r2SCAN+D3(BJ)-ATM+SOC run on Sc3In2Ga [P4/mmm] finished: electronic density of states near the Fermi level (within about 0.4 eV) = 0.759 states/eV per atom
r2SCAN+D3(BJ) run on rhombohedral Bi3GaSe6 [No. 160] finished: enthalpy of formation = -0.43 eV per atom
HISS run on tetragonal Nb3Cu2 [No. 139], at 4 GPa finished: electronic density of states near the Fermi level (within about 0.2 eV) = 0.444 states/eV per atom
GGA-PBEsol run on monoclinic BiAlTe3 [No. 11] (remark: doubtful) finished: electron effective mass m* = 0.46 m₀
GGA-PBEsol run on rhombohedral BaScB2O6 [No. 148] finished: softest optical mode frequency at q = 0 (negative if unstable) = 59.13 cm⁻¹
HSE run on tetragonal VMnZn [No. 107] finished: elastic stiffness coefficient c13 = 118.3 GPa, elastic stiffness coefficient c33 = 203.0 GPa, elastic stiffness coefficient c44 = 113.2 GPa, Voigt-Reuss-Hill Poisson ratio ν_VRH = 0.245, polycrystalline longitudinal sound velocity = 6.471 km/s, transverse sound velocity vt of the polycrystalline aggregate = 3.760 km/s
mBEEF run on RbLiTe [P4/nmm] finished: volume per atom = 32.4 Å3/atom
WC run on tetragonal ordered MgS0.5Se0.5 [No. 115], +1.2% uniaxial strain along [001] finished: calculated smallest direct gap = 2.667 eV